1. surface-fluorinated monoclinic ZrO2(-111) (F coverage: 18.0 atoms/nm²), ligand transfer F* + SOCl2 → Cl* + SOFCl, which hands Cl to a top Zr atom (originally bonded to 5 F and 3 O), A = 1.33 nm² per surface cell: ωB97M-V//r2SCAN+rVV10 (remark: r2SCAN+rVV10 missed its lab check on barriers; a lower path may exist; the barrier may be largely the molecule's release from another site; the products lie above the transition state; the saddle covers only part of the step; the saddle may be that of another motion; the starting site has a lower form; the surface is metastable, as it has a lower form) reaction barrier with respect to the adsorbed reactant 0.93 eV, TS energy relative to separated reactants 0.07 eV